Computed values

a calculation of effective masses (r²SCAN on HSE06's structure, without spin-orbit coupling) gives trigonal As1 Cu1 Mg4 S3 in P3m1 a mean m* of the heavier charge carrier (r²SCAN) of 0.33 m₀.
a calculation of effective masses (r²SCAN on HSE06's structure, without spin-orbit coupling) gives orthorhombic sodium copper zirconium selenide NaCuZrSe$_3$ in Pnma a mean m* of the heavier charge carrier (r²SCAN) of 0.98 m₀.